Simulation summary

amorphous SiO2 with 4.1 OH/nm², band of the C-C stretch of CH3 bonded to C (mixed with the N-C stretch of CH3 bonded to N; N-C stretch of CH2 bonded to C and N; the higher in wavenumber of 2 such; one mode per cell) at the reacting site after the step O-H* + (O)2Hf(NEtMe)2* → (O)3Hf(NEtMe)* + HNEtMe (earlier: Hf(NEtMe)4 binds at O-H and loses NEtMe as HNEtMe, then the grafted group loses NEtMe as HNEtMe to another O-H), cell area 1.5 nm² / rev-vdW-DF2 (remark: not checked against measurements; one small patch, and a learned potential made the glass; the product may have lower forms) / infrared intensity (per cell, field normal to the surface) 54 km/mol